DFT results

BaCu2Sb2 [P4/nmm] | GGA-PBEsol | formation energy: -0.50 eV per atom
Ge1 Ir1 Li1 Zr1 [F$\bar{4}$3m] | PET-OMat-S (machine-learned potential) | formation energy: -0.76 eV per atom